(10-10) hexagonal FeInO3 surface [P6_3/mmc] / the study of adsorption in HSE06+D4 (starting from r2SCAN's structures) / adsorption energy of H2O by HSE06+D4: -0.83 eV / adsorption energy of NH3 by HSE06+D4: -1.36 eV / adsorption energy of H2O less that of NH3 by HSE06+D4: 0.53 eV